Simulation summary

Calculations on Cu substituting for Ni in ilmenite NiTiO3 (R-3) (12.5% Cu) with PBEsol+DMFT (remark: not the ground state) yield a long-time d-shell moment in the paramagnet (maximum over sites) of 1.845 Bohr magnetons and an instantaneous d-shell moment (maximum over sites) of 1.891 Bohr magnetons. With PBEsol+DMFT, we obtain for the (100) surface of Mg4NiO5 (C2/m) (17.1 Å film) a long-time d-shell moment in the paramagnet (maximum over sites) of 1.887 Bohr magnetons and an instantaneous d-shell moment (maximum over sites) of 1.915 Bohr magnetons. Calculations on N substituting for S in CuMn2S4 (Fd-3m) (12.5% N) with PBEsol+DMFT yield a long-time d-shell moment in the paramagnet (maximum over sites) of 2.763 Bohr magnetons and an instantaneous d-shell moment (maximum over sites) of 3.088 Bohr magnetons. With PBEsol+DMFT, we obtain for the point defect v_{V}[0] in V2ScB6 (P6/mmm) (calculated in a cell of 27 atoms) a long-time d-shell moment in the paramagnet (maximum over sites) of 0.116 Bohr magnetons and an instantaneous d-shell moment (maximum over sites) of 1.776 Bohr magnetons. With PBEsol+DMFT, we obtain for the point defect Fe_{Co} in Ni2PtCo (I4/mmm) (site fraction 1/8) a long-time d-shell moment in the paramagnet (maximum over sites) of 2.657 Bohr magnetons and an instantaneous d-shell moment (maximum over sites) of 2.852 Bohr magnetons. With PBEsol+DMFT, we obtain for a (110) surface slab of AlRhFeHf (approx. thickness 9 Å, Ga instead of the outermost Al) a long-time d-shell moment in the paramagnet (maximum over sites) of 1.088 Bohr magnetons, an instantaneous d-shell moment (maximum over sites) of 2.004 Bohr magnetons and a quasiparticle mass renormalisation of 1.760. With PBEsol+DMFT, we obtain for the point defect Cd_{Zn} in AlZnFe2 (I-4m2) (site fraction 1/9) a long-time d-shell moment in the paramagnet (maximum over sites) of 1.808 Bohr magnetons and an instantaneous d-shell moment (maximum over sites) of 2.292 Bohr magnetons. Calculations on the point defect Zn_{Li} in MnLi2Br4 (Cmmm) (site fraction 1/8) with PBEsol+DMFT yield a long-time d-shell moment in the paramagnet (maximum over sites) of 4.875 Bohr magnetons and an instantaneous d-shell moment (maximum over sites) of 4.888 Bohr magnetons. Calculations on a (001) film of MnSi2 (about 15 Å thick, with Au for the outermost Si) with PBEsol+DMFT yield a long-time d-shell moment in the paramagnet (maximum over sites) of 1.510 Bohr magnetons, an instantaneous d-shell moment (maximum over sites) of 2.374 Bohr magnetons and a quasiparticle mass renormalisation of 2.614. Calculations on V4Co3CaO12 (Im-3) with PBEsol+DMFT yield a long-time d-shell moment in the paramagnet (maximum over sites) of 2.786 Bohr magnetons and an instantaneous d-shell moment (maximum over sites) of 2.840 Bohr magnetons. Calculations on the AgRhTe4(100) surface (P2/m) (slab thickness = 5.1 Å) with PBEsol+DMFT yield a long-time d-shell moment in the paramagnet (maximum over sites) of 0.030 Bohr magnetons, an instantaneous d-shell moment (maximum over sites) of 1.147 Bohr magnetons and a quasiparticle mass renormalisation of 1.005. With PBEsol+DMFT, we obtain for the CoIr3Ru(100) surface (C2/m) (slab thickness = 9.7 Å) a long-time d-shell moment in the paramagnet (maximum over sites) of 0.917 Bohr magnetons, an instantaneous d-shell moment (maximum over sites) of 1.692 Bohr magnetons and a quasiparticle mass renormalisation of 1.576. With PBEsol+DMFT, we obtain for the point defect In_{Co}[0] in CoInSb (F-43m) (calculated in a cell of 24 atoms) a long-time d-shell moment in the paramagnet (maximum over sites) of 0.126 Bohr magnetons and an instantaneous d-shell moment (maximum over sites) of 1.333 Bohr magnetons. With PBEsol+DMFT, we obtain for a neutral C vacancy in CrHfCN (Cm) (32-atom cell) a long-time d-shell moment in the paramagnet (maximum over sites) of 2.935 Bohr magnetons and an instantaneous d-shell moment (maximum over sites) of 3.256 Bohr magnetons. Calculations on Nb2C (P-3m1) with PBEsol+DMFT yield a long-time d-shell moment in the paramagnet (maximum over sites) of 0.091 Bohr magnetons, an instantaneous d-shell moment (maximum over sites) of 1.679 Bohr magnetons and a quasiparticle mass renormalisation of 1.075. With PBEsol+DMFT, we obtain for Ti6CO2 (P-31m) a long-time d-shell moment in the paramagnet (maximum over sites) of 0.140 Bohr magnetons and an instantaneous d-shell moment (maximum over sites) of 1.592 Bohr magnetons.